DFT results

According to r2SCAN+rVV10, Y3AsSe6 (Cmc21) has an energy of formation of -1.61 eV per atom.